{"compound": "Pd₆Ca₅Ge₆(111) surface", "space_group": "Im-3m", "method": "DFT-r2SCAN", "surface energy [J/m²]": 1.1}
{"compound": "NbLi₅O₅(110) surface", "space_group": "C2/m", "method": "DFT-r2SCAN", "surface energy [J/m²]": 0.6}
{"compound": "Al₁₃Fe₃(12-32) surface", "space_group": "R3c", "system": "no spin", "method": "DFT-r2SCAN", "surface energy [J/m²]": 1.5}
{"compound": "CuHf₂Si₂(211) surface", "space_group": "P4/mbm", "method": "DFT-r2SCAN", "surface energy [J/m²]": 1.8}
{"compound": "CoMn₃Si(221) surface", "space_group": "P2₁3", "method": "DFT-r2SCAN", "surface energy [J/m²]": 1.9}
{"compound": "half-Heusler BiNiSc(110) surface", "system": "no spin", "method": "r²SCAN+rVV10", "surface energy [J/m²]": 1.5}
{"compound": "Cu₂Te₃(001) surface", "space_group": "C2/m", "method": "DFT-r2SCAN", "surface energy [J/m²]": 0.2}
{"compound": "Nb3Rh7", "space_group": "Cmmm", "system": "(151) surface", "method": "DFT-r2SCAN", "surface energy [J/m²]": 2.4}